r2SCAN+rVV10 predicts that the etch step *WI + *I → WI2(g) (the W is an adatom, and takes I from the terrace) on I-covered W(110) (3.5 I atoms per nm² on the terrace) (1.13 nm² supercell) has a q_TS(I) of the reacting atom (Bader) of -0.45 e.

r2SCAN+rVV10 predicts that the etch step *MoI3 + *I → MoI4(g) (the Mo is an adatom, and takes I from the terrace) on I-covered Mo(110) (3.6 I atoms per nm² on the terrace) (1.12 nm² supercell) has a q_TS(I) of the reacting atom (Bader) of -0.43 e.